Computed values

Within PET-MAD-S 1.6 (machine-learned potential), V2AlC MAX phase (P63/mmc) (at 3 GPa) is found to have a V/N of 11.6 Å³ per atom.